Computed values

| Formula | Symmetry | Theory | Bulk elastic modulus [GPa] |
|---|---|---|---|
| NiCu2Pt | P4/mmm, tetragonal | PET-OMat-S (machine-learned potential) | 180 |